Computed values

Bi2O2Te (I4/mmm), point defect Pt(Bi), 1 in 10 by r2SCAN -> substitution energy 1.00 eV
AgCo2S4 (I41/amd), point defect P(S), 1 in 16 by N12 (remark: doubtful: it includes the strain energy of another functional's geometry) -> substitution energy 0.38 eV
In6Sn (R-3), Cd substituting for Sn, 1 in 5 by r²SCAN-L (remark: doubtful: it includes the strain energy of another functional's geometry) -> substitution energy -0.02 eV
BiAgSrSe3 (P21/m), point defect Sb(Bi), 1 in 4 by PET-OMat-S (machine-learned potential) -> substitution energy 0.39 eV
Ag2HgGeSTe3 (Cm), Cl substituting for S, 1 in 4 by PET-OMat-S (machine-learned potential) -> substitution energy -0.59 eV
CaTi2O4 (Cmcm), Cd substituting for Ti, 1 in 12 by r2SCAN -> substitution energy 4.04 eV
Cu4BaSe3 (Cmcm), point defect Bi(Se) (6-fold site), 1 in 12 by PBEsol+D3(BJ) (remark: doubtful: it includes the strain energy of another functional's geometry) -> substitution energy 1.49 eV
Pd3Ag13 (Amm2), Li substituting for Pd (next to 11 Ag and 1 Pd), 1 in 6 by PBEsol -> substitution energy -0.36 eV
antiperovskite AlTi3C, point defect Mg(Al), 1 in 8 by PBEsol -> substitution energy 1.17 eV
Ga4BaO7 (Pmn21), point defect Al(Ga) (site 1 of 2), 1 in 16 by PBEsol -> substitution energy -2.79 eV
ZrGe (Pnma), point defect Sb(Ge), 1 in 16 by PBEsol -> substitution energy 1.08 eV
AlGaFe6 (P4/mmm), point defect Pb(Al), 1 in 4 by SevenNet-l3i5 (machine-learned potential) -> substitution energy 2.78 eV
In3PAs2 (Pm), point defect Te(P) (site 1 of 2), 1 in 4 by PET-OMat-S (machine-learned potential) -> substitution energy -0.07 eV
L12 SnNi3, vanadium-on-Sn substitution, 1 in 8 by PBEsol -> substitution energy -0.05 eV
In3SeF7, point defect Br(F) (site 1 of 3) in a sheet, 1 in 21 by PBEsol -> substitution energy 1.57 eV
Zn7MgS5Te3 (Cm), point defect Hg(Zn) (site 4 of 7), 1 in 14 by PBEsol -> substitution energy 1.18 eV
SnTi2HfS8 (P3m1), point defect P(S) (site 6 of 8), 1 in 24 by SCAN+rVV10 (remark: doubtful: it includes the strain energy of another functional's geometry) -> substitution energy 2.44 eV
moissanite-6H (SiC), point defect Sn(C) (site 3 of 3), 1 in 24 by AM05 (remark: doubtful: it includes the strain energy of another functional's geometry) -> substitution energy 7.80 eV
HfNi4Al3 (R-3m), Zn substituting for Al (8-fold site), 1 in 12 by r²SCAN+SOC (remark: doubtful: it includes the strain energy of another functional's geometry) -> substitution energy 0.88 eV
Al4Ga3N7 (C2/m), point defect Ge(Al) (site 2 of 2), 1 in 16 by LDA (remark: doubtful: it includes the strain energy of another functional's geometry) -> substitution energy 4.70 eV
Sn3Pb5S4Se4 (Pmm2), point defect Ga(Sn) (site 3 of 3), 1 in 6 by HSE06 (remark: doubtful: it includes the strain energy of another functional's geometry) -> substitution energy 0.47 eV
Cu4Zn8Sn (C2/m), Cd substituting for Zn (14-fold site), 1 in 16 by r²SCAN+SOC -> substitution energy 0.26 eV
InHg2CuS4 (Pmn21), point defect Zn(Cu), 1 in 4 by LDA (remark: doubtful: it includes the strain energy of another functional's geometry) -> substitution energy -0.13 eV
MoZnO4 (P2/c), point defect Ge(Mo), 1 in 4 by r2SCAN -> substitution energy 5.70 eV